Computed values

Q: What does r2SCAN+rVV10 give for InMe2Cl adsorbed on hydroxylated α-Al2O3(0001), with 15.3 bridging OH per nm² (undissociated, 0.73 molecules/nm²)?
A: The shortest bond from adsorbate In to surface O is 2.24 Å, the shortest hydrogen bond (O-H···Cl, from the surface's H to the acceptor) is 2.19 Å, the largest change in In-Cl bond length on adsorption is 0.174 Å and the largest change in In-C bond length on adsorption is 0.028 Å.